Computed values

| Formula | Case | Theory | Remark | Result |
|---|---|---|---|---|
| CH₂C(O)CCHCHC* + O* → CHC(O)CCHCHC* + OH* step on the (211) surface of Rh | - | rev-vdW-DF2 | not checked against measurements | reaction energy with each species adsorbed separately -0.11 eV |
| aqueous cleavage of the Si-H bond of Si(OSiH3)2(SiH3)-H (a cluster model of silicon's native oxide) by F⁻ | 3 extra explicit H2O, [etchant] = 1 M, associative pathway | ωB97M-V/SMD//B3LYP-D4 | this method missed its lab check; no saddle was found, so a constrained structure stands in for it | electronic energy of the first transition state (Si-F bond formation) relative to the separated reactants -18.9 kJ mol⁻¹ |